Calculated properties

Crystal  Theory  Remark  Result
ZnSe0.1875Te0.8125/In0.1875Ga0.8125Sb heterostructure grown on GaSb(110)  HSE06 with spin–orbit coupling  this method failed a lab check: barrier for electrons  electron barrier from the first layer into the second -0.306 eV
BiInO3/PbHfO3 heterostructure grown on PbHfO3(001)  a dielectric-dependent hybrid with spin–orbit coupling  this method failed a lab check: barrier for electrons  electron barrier from the first layer into the second 0.063 eV
In0.75Al0.25P/InP heterostructure grown on InP(110)  HSE06 with spin–orbit coupling  -  electron barrier from the first layer into the second -0.226 eV; hole barrier from the first layer into the second -0.058 eV; computed first layer's gap 1.668 eV; computed second layer's gap 1.384 eV
Al0.9375Ga0.0625As/Ge heterostructure grown on Ge(110)  HSE06 with spin–orbit coupling  this method failed a lab check: barrier for electrons  electron barrier from the first layer into the second -0.041 eV
La0.5Bi0.5Al0.75Y0.25O3/LaAlO3 heterostructure grown on LaAlO3(001)  a dielectric-dependent hybrid with spin–orbit coupling  this method failed a lab check: barrier for electrons  electron barrier from the first layer into the second 1.081 eV
GaAs/In0.5625Al0.4375P on Al0.8125Ga0.1875As(001)  HSE06 with spin–orbit coupling  -  electron barrier from the first layer into the second 0.227 eV; hole barrier from the first layer into the second 0.696 eV; computed first layer's gap 1.276 eV; computed second layer's gap 2.199 eV
GaSb/Zn0.6875Mg0.3125Te heterostructure grown on GaSb(110)  HSE06 with spin–orbit coupling  this method failed a lab check: barrier for electrons  electron barrier from the first layer into the second 0.656 eV
AlAs0.3125P0.6875/In0.1875Ga0.8125P heterostructure grown on In0.1875Ga0.8125P(001)  HSE06 with spin–orbit coupling  -  electron barrier from the first layer into the second 0.504 eV; hole barrier from the first layer into the second -0.392 eV; computed first layer's gap 2.089 eV; computed second layer's gap 2.201 eV